DFT results

Crystal  Symmetry  Case  Functional  Remark  Result
Li6NiCl8  Fm-3m, cubic  -  GGA-PBE  -  formation energy from the elements -1.60 eV atom⁻¹
AgHF2 (silver hydrogen difluoride)  R-3m, rhombohedral  in the NaHF2 lattice  r²SCAN  without LO-TO splitting  highest-frequency Γ mode without LO–TO splitting 1820 cm⁻¹